DFT results

Compound & Symmetry & Theory & Smallest direct bandgap in single-shot GW (G₀W₀) with spin–orbit effects [eV] & Calculated G0W0+SOC direct–fundamental gap difference [eV] \\
\hline
HgAg$_2$SiSeS$_3$ & Cm & G0W0 from r²SCAN (with r²SCAN's spin-orbit coupling added) & 1.58 & 0.17 \\
Cd$_3$K$_2$Te$_4$ & Pm & G0W0 from r²SCAN (with r²SCAN's spin-orbit coupling added) & 2.52 & 0.00 \\